compound, symmetry, case, functional, remark, result
orthorhombic Mg5Rh6Si(010) surface, #65, slab thickness = 12.9 Å, PBEsol, -, E_surf 1.63 J/m2
VMo6, R-3m, "(10-11) surface, 7.5 Å film", PBEsol, -, D(E) averaged from about 0.2 eV below to about 0.2 eV above EF 0.873 states/eV per atom
cubic CuSn2(111) surface, #225, slab thickness = 7.4 Å, PBEsol, doubtful, D(E) averaged from about 0.2 eV below to about 0.2 eV above EF 0.452 states/eV per atom
cubic K2HfPoO6, #225, "Nb dopant on a Hf site, site fraction 1/4", r²SCAN+SOC, -, substitutional energy 1.27 eV